compound	symmetry	functional	result
mercury uranium chloride Hg2UCl5	I4/mmm	r2SCAN+rVV10	states at Fermi level with spin-orbit coupling 0.21 per eV per atom
intermetallic Hf4ZrTi3	Pmm2	r2SCAN	states at Fermi level with spin-orbit coupling 0.96 per eV per atom; cohesive energy with spin-orbit coupling 5.42 eV/atom
intermetallic La2Ir2Zn	C2/c	r2SCAN	states at Fermi level with spin-orbit coupling 0.36 per eV per atom; cohesive energy with spin-orbit coupling 5.11 eV/atom
intermetallic Er3Ir3Ga8	Immm	r2SCAN	states at Fermi level with spin-orbit coupling 0.42 per eV per atom
intermetallic Co2Pd5Pt5	C2/m	r2SCAN	states at Fermi level with spin-orbit coupling 1.01 per eV per atom
scandium chromium iridium antimonide ScCrIr2Sb2	Pmn21	r2SCAN	states at Fermi level with spin-orbit coupling 0.58 per eV per atom
intermetallic Ba3In3Sn8	Immm	r2SCAN	states at Fermi level with spin-orbit coupling 0.38 per eV per atom
intermetallic Ca2Ni3Sn5	Ibam	r2SCAN	states at Fermi level with spin-orbit coupling 0.38 per eV per atom
RbLiUTe3	P21/m	r2SCAN+rVV10	states at Fermi level with spin-orbit coupling 0.49 per eV per atom
intermetallic Ti2FeIr	Fm-3m	r2SCAN	states at Fermi level with spin-orbit coupling 0.45 per eV per atom; cohesive energy with spin-orbit coupling 5.74 eV/atom
La6Sb3As2P	C2/m	r2SCAN+rVV10	states at Fermi level with spin-orbit coupling 0.08 per eV per atom
RuRh2Pt9	P4/mmm	r2SCAN	states at Fermi level with spin-orbit coupling 1.47 per eV per atom; cohesive energy with spin-orbit coupling 5.25 eV/atom